compound  system  theory  remark  +1/0 CTL referenced to the VBM of amorphous Al$_{2}$O$_{3}$ [eV]
O vacancy with 2 added F atoms near the amorphous Al$_{2}$O$_{3}$/amorphous SiO$_{2}$ interface  depth in a-SiO$_{2}$ = 1.7 Å, relative to interface 1  TASK  one site in one model; includes a wider rearrangement of the stack; the same calculation in HSE06 missed its lab check  0.09